Task: estimate the SevenNet-0 (machine-learned potential) result for TiVNb2O8 (Immm).
Answer: bulk modulus 157 GPa

Task: estimate the DFT (PBEsol) result for Pd5Al7 (No. 107).
Answer: bulk modulus 129 GPa

Q: What does BEEF-vdW give for KAu2PSe4 (No. 23)?
A: The bulk modulus is 15 GPa.

Task: estimate the SevenNet-0 (machine-learned potential) result for Ru4Ni3PdP4 (P-43m).
Answer: bulk modulus 209 GPa

Q: What does HSE06 hybrid DFT give for Ir2CoNiCu2Al6 (No. 107)?
A: The bulk modulus is 179 GPa.

Q: What does PET-OMat-S (machine-learned potential) give for SnPb3SSe3 (No. 160)?
A: The bulk modulus is 47 GPa.

Q: What does PET-OMAD-S (machine-learned potential) give for TiIrPt (No. 194)?
A: The bulk modulus is 253 GPa.

Task: estimate the MACE-MPA-0+D3(BJ) (machine-learned potential) result for ordered BeTe0.75S0.25 (No. 6).
Answer: bulk modulus 35 GPa

Q: What does HSE06 hybrid DFT give for Cu5NiSn2 (No. 139)?
A: The bulk modulus is 120 GPa.

Task: estimate the DFT (PBEsol) result for Sr2CaF6 (No. 71).
Answer: bulk modulus 77 GPa

Task: estimate the HSE06 hybrid DFT result for CaHfN2 (P4/nmm).
Answer: bulk modulus 128 GPa

Q: What does PET-OMat-S (machine-learned potential) give for CuTl2PSe2 (I-4m2)?
A: The bulk modulus is 46 GPa.

Task: estimate the PET-MAD-S 1.6 (machine-learned potential) result for Ru3LiSi2 (No. 123).
Answer: bulk modulus 158 GPa

Task: estimate the rigid-ion Morse (force field) result for TiSiO4 (C2221).
Answer: bulk modulus 108 GPa

Task: estimate the DFT (PBEsol) result for Sr2CdO3 (I4/mmm).
Answer: bulk modulus 99 GPa

Task: estimate the DFT (PBEsol) result for LuLi5F8 (I-4m2).
Answer: bulk modulus 78 GPa